DFT results

formula; symmetry; case; theory; remark; result
HfTiSi2; Pmc21; (010) surface, 10.2 Å film; PBEsol; -; "mean distance to the nearest neighbour 2.500 Å; distance between the film's outermost nuclei 9.274 Å; shortest distance between two atoms 2.377 Å"
YAuS2; P3m1, #156; (11-20) face, 11.0 Å slab; PBE; doubtful: the cells may differ in a second way, such as a distortion that only some of them made, so their differences needn't come from the stated change; "mean distance to the nearest neighbour 2.481 Å; shortest distance between two atoms 2.355 Å"
HfLi2F6; P-31m, #162; (11-20) face, 7.5 Å slab; PBE; -; "mean distance to the nearest neighbour 1.898 Å; distance between the film's outermost nuclei 7.005 Å; shortest distance between two atoms 1.705 Å"
L12 Fe3Ge; -; (111) face, 4.2 Å slab; PBEsol; -; "mean distance to the nearest neighbour 2.449 Å; distance between the film's outermost nuclei 2.531 Å; shortest distance between two atoms 2.411 Å"